Computed values

Crystal	System	Method	Remark	Average phonon-defect relaxation rate 1/τ at 0.5 THz, force-constant change only [ns⁻¹]	Average phonon-defect relaxation rate 1/τ at 1 THz, force-constant change only [ns⁻¹]	Average phonon-defect relaxation rate 1/τ at 1.5 THz, force-constant change only [ns⁻¹]	Average phonon-defect relaxation rate 1/τ at 2 THz, force-constant change only [ns⁻¹]	Average phonon-defect relaxation rate 1/τ at 3 THz, force-constant change only [ns⁻¹]
GaP (gallium phosphide)	point defect Cᵢ, net charge +1, 1 unpaired e⁻, 1E20 defects/cc, free-carrier scattering omitted	r²SCAN + T-matrix and Boltzmann transport	this method missed its lab check on dopants that give free carriers; the defect's scattering is probably a little low; leaves out scattering by the defect's spin or reorientation	0.042	0.82	6.4	46	62